| formula | symmetry | case | functional | remark | A_iso(⁶⁹Ga) [MHz] | ⁶⁹Ga anisotropic hyperfine parameter b (A∥ = a + 2b) [MHz] |
|---|---|---|---|---|---|---|
| GaN | - | Mn replacing Ga, charge +2, spin 1, about C3v symmetry, nucleus: Ga with 4 N at 1.93 to 2.04 Å, 3.21 Å from the atom with the most spin, mean of 3 alike | DD-PBE0 on HSE06 geometries | the isotropic part lacks core polarization | 19.1 | 1.90 |
| beta-Ga2O3 | C2/m | As on O's site, charge 0, spin 1/2, on the O site with 3 Ga at a mean 1.91 Å, about Cs symmetry, nucleus: Ga with 5 O at 1.94 to 2.17 Å and 1 As at 2.34 Å, 2.34 Å from the atom with the most spin, mean of 2 alike | PBEsol on HSE06 geometries | this charge is never the stable one; the isotropic part lacks core polarization | 90.5 | 6.94 |
| InGaZnO4 | P2/m | vacancy of Zn next to interstitial H, Ga and Zn ordered in rows, charge 0, spin 1/2, about C1 symmetry, nucleus: Ga with 5 O at 1.87 to 2.11 Å, 1.89 Å from the atom with the most spin | HSE06 | this charge is never the stable one; the isotropic part lacks core polarization | -93.8 | -0.92 |
| GaAs | - | vacancy on the Ga sublattice, charge -2, spin 1/2, about C3v symmetry, nucleus: Ga with 4 As at 2.43 to 2.48 Å, 4.61 Å from the atom with the most spin, mean of 6 alike | HSE06 | sensitive to the k-mesh; rough, as it's sensitive to the k-mesh; the isotropic part lacks core polarization | -8.48 | -0.19 |
| Si | - | pair made of a Ga substitutional and the vacancy, charge -1, spin 1, about C3v symmetry, nucleus: Ga with 3 Si at 2.39 Å, part of the defect, 3.73 Å from the atom with the most spin | DD-PBE0 on HSE06 geometries | the isotropic part lacks core polarization | -11.9 | -2.93 |